optB88-vdW predicts that ZnBi5 (space group P-62m) (at 6 GPa) (remark: doubtful) has a density of states within about 0.2 eV of the Fermi energy of 0.519 states/eV per atom.
DFT-PBEsol predicts that Mn₂PtPd₅ (space group #123) ((110)-plane biaxial strain: -0.8%) has a density of states within about 0.2 eV of the Fermi energy of 1.067 states/eV per atom, a spin polarisation near the Fermi level of 10.45 %, a largest atomic spin magnetic moment of 3.794 μ_B, a strain energy per atom of 1.947 meV per atom and a direction-averaged in-plane stress σip (positive for tension) of -2.681 GPa.
DFT-PBEsol predicts that CdMg2Bi2 (space group P-3m1) has a density of states within about 0.2 eV of the Fermi energy of 0.299 states/eV per atom.
r²SCAN+rVV10 predicts that AuNi2Sn (space group Fm-3m) has a density of states within about 0.2 eV of the Fermi energy of 0.491 states/eV per atom and a mean Fermi speed of 7.161 10⁵ m/s.
DFT-PBEsol gives HfZr2Ti2N5 (space group R-3m) (-1% uniaxial strain along [0001]) a density of states within about 0.2 eV of the Fermi energy of 0.352 states/eV per atom, a strain energy per atom of 1.259 meV per atom and a uniaxial stress (tension positive) of -3.497 GPa.
DFT (r2SCAN) predicts that ScZrGa2 (space group Pmmm) (+2% biaxial strain in the (001) plane) has a density of states within about 0.2 eV of the Fermi energy of 0.631 states/eV per atom and a mean Fermi speed of 3.942 10⁵ m/s.
DFT (LDA) predicts that Sn₅C₃ (space group #6) (external pressure of 3 GPa) has a density of states within about 0.2 eV of the Fermi energy of 0.334 states/eV per atom.
DFT (LDA) gives MnVAs₂ (space group #164) (cell parameters taken from MnVSb₂) a density of states within about 0.2 eV of the Fermi energy of 1.090 states/eV per atom, a mean Fermi speed of 2.058 10⁵ m/s, a spin polarisation near the Fermi level of 47.16 % and a largest atomic spin magnetic moment of 3.435 μ_B.
DFT-PBEsol gives Zr₃CN₂ (space group #71) a density of states within about 0.2 eV of the Fermi energy of 0.293 states/eV per atom.
PW91 predicts that CuS (space group #131) (uniaxial [110] strain of +3%, laterally clamped) has a density of states within about 0.2 eV of the Fermi energy of 0.399 states/eV per atom and a mean Fermi speed of 6.125 10⁵ m/s.
DFT-PBE predicts that CoNi3Si4 (space group Pm) (+4.5% biaxial strain in the (010) plane) has a density of states within about 0.2 eV of the Fermi energy of 0.373 states/eV per atom, a strain energy per atom of 17.59 meV per atom and a direction-averaged in-plane stress σip (positive for tension) of 5.439 GPa.
DFT-PBEsol gives Cu₄SnN₄ (space group #215) a density of states within about 0.2 eV of the Fermi energy of 0.711 states/eV per atom.
DFT (LDA) predicts that CoNiGe₂ (space group #26) has a density of states within about 0.2 eV of the Fermi energy of 0.337 states/eV per atom.
revPBE gives HfWO4 (space group P4/mmm) (+1.5% uniaxial strain along [001], other dimensions held) a density of states within about 0.2 eV of the Fermi energy of 0.768 states/eV per atom.
DFT (LDA) predicts that Hf₂Zr₂C₃N (space group #166) has a density of states within about 0.2 eV of the Fermi energy of 0.154 states/eV per atom.
DFT-PBE gives Zr₂CN (space group #166) a density of states within about 0.2 eV of the Fermi energy of 0.260 states/eV per atom and a mean Fermi speed of 8.048 10⁵ m/s.